{"formula": "adsorbate-free Cu(111)", "case": "O atom (in C6H5CoO; bonded to C) of the adsorbed product of the step CoCp(CO)2 → Co(C5H5)(CO)* + CO*, coverage 1.14 per nm²", "xc": "r²SCAN ΔSCF on r²SCAN+rVV10 geometries", "remark": "not checked against measurements; not fully relaxed in its magnetic state; the product may have lower forms", "E_B(O 1s) plus adsorbate-free surface work function, minus E_B of O bonded to C in gaseous CoCp(CO)2 [eV]": -2.61, "initial-state part of the O 1s shift (relative to O bonded to C in gaseous CoCp(CO)2, after adding the adsorbate-free surface's work function) [eV]": 0.25, "final-state (screening) part of the O 1s shift (relative to O bonded to C in gaseous CoCp(CO)2, after adding the adsorbate-free surface's work function) [eV]": -2.86}
{"formula": "Al₂O₃ film on (0001)-oriented 4H-SiC", "case": "O atom (bonded to 3 Al at 1.78 to 1.85 Å; 3.2 Å from the defect's centre; 2.7 Å into the amorphous Al2O3 from the interface at the Si face (0001) of 4H-SiC) at an O vacancy (charge +2; 2.9 Å into the amorphous Al2O3 from the interface at the Si face (0001) of 4H-SiC) in a stack", "xc": "r²SCAN ΔSCF on HSE06 geometries", "remark": "atoms' shifts narrowly missed their lab check; one small model of the interface; includes a wider rearrangement of the stack; atoms move off their sites", "O 1s BE shift vs. the same atom without the defect [eV]": 0.83}
{"formula": "monoclinic HfO2(001) on amorphous SiO2", "case": "O atom (bonded to 1 Si at 1.59 Å and 1 Hf at 1.96 Å with an angle of 154°; 3.2 Å from the defect's centre; 1.5 Å into the amorphous SiO2 from the interface) at an O vacancy with added 2 H (charge 0; 1.2 Å into the monoclinic HfO2 from the interface) in a stack", "xc": "r²SCAN ΔSCF on HSE06 geometries", "remark": "atoms' shifts narrowly missed their lab check; one small model of the interface; includes this model's interface dipole", "E_B(O 1s) − mean E_B(O 1s, interior of defect-free monoclinic HfO₂) [eV]": 0.08}
{"formula": "model 2 of the SiO₂/Si(111) interface", "case": "O atom (bonded to 2 Si at 1.60 to 1.62 Å with an angle of 159°; 3.9 Å from the defect's centre; 1.9 Å into the amorphous SiO2 from the interface) at a Si dangling bond (backed by three Si, a centre of the Pb family) (charge -1; 0.6 Å into the Si from the interface) in a stack", "xc": "r²SCAN ΔSCF on HSE06 geometries", "remark": "atoms' shifts narrowly missed their lab check; one small model of the interface", "O 1s BE shift vs. the same atom without the defect [eV]": -0.48}